First-principles data

r2SCAN run on amorphous InGaZnO4, O atom (bonded to 1 In, 1 Ga and 2 Zn; 3.97 Å from the defect) at interstitial H (charge -1; as a hydroxyl; nearest metals Zn at 2.3 Å, Ga at 2.4 Å, Zn at 2.6 Å, Ga at 2.7 Å and Zn at 2.7 Å) (remark: such values missed their lab check; a learned potential made the glass; the structure isn't a minimum in HSE06; it may ionize in a larger cell; metals trap two of the electrons, and in HSE06 such forms are almost never as stable as charge +1; includes a lasting rearrangement of the glass; the sign means little, as η is near 1) finished: C_Q(¹⁷O) = -2.39 MHz, EFG tensor asymmetry = 0.97